First-principles data

compound & case & theory & Al-Ga bond length of the newly formed bond in the product [Å] & Al-H bond length of the newly formed bond in the product [Å] \\
\hline
hydrogen-terminated GaN(0001) surface & reaction AlCH3(g) + H* → AlH(CH3)* (insertion in a surface bond) at a surface Ga atom, θ_H = 0.75 ML, cell area 1.05 nm² & r2SCAN+rVV10 & 2.47 & 1.58 \\